Simulation summary

Crystal & Symmetry & Case & Theory & Remark & Result \\
\hline
GdYIr3Ga & R3m & - & DFT-r2SCAN & the magnetic order is undecided & largest atomic magnetic moment 7.06 μB; saturation magnetization 0.77 T; spin polarization ratio at the Fermi energy (absolute value) 5 %; energy of the lowest non-ferromagnetic order relative to the ferromagnetic state 2 meV per magnetic atom \\
europium(II) carbodiimide & R-3m & - & r²SCAN+rVV10 & - & average volume per atom 16.3 A^3/atom \\
Fe(HF2)F2 & Cc & - & r²SCAN+U & - & formation energy with respect to competing phases 49 meV per atom \\
CsMoF6 & C2/m & - & DFT-PBE & - & average volume per atom 20.5 A^3/atom \\
Na3BS3 & C2/c & - & DFT-r2SCAN & - & magnetization M 0.00 μB/atom \\
zinc(II) chloride & Pa-3 & - & DFT-r2SCAN & - & magnetization M 0.00 μB/atom \\
NdTe2Se & Cmcm & - & optB86b-vdW & - & ρ_calc 6.87 g/cm^3; formation energy with respect to competing phases -25 meV per atom; DOS at the Fermi level 0.18 per eV per atom \\
HfNbP & Pnma & - & DFT-r2SCAN & - & magnetization M 0.00 μB/atom \\
Zn2Hf3Ta2O13 & P1 & - & DFT-HSE06 & - & calculated smallest direct band-gap energy E_g,dir 5.16 eV; ρ_calc 9.28 g/cm^3; formation energy with respect to competing phases 69 meV per atom \\
SrBe(OH)4 & P21 & - & DFT-r2SCAN & - & magnetization M 0.00 μB/atom \\
Ta4VB5 & Cmcm & nonmagnetic calculation & DFT-PBE & - & heat of formation -0.81 eV/atom \\
Mg2MnH7 & Fmm2 & - & DFT-PBE & - & magnetization M 0.00 μB/atom \\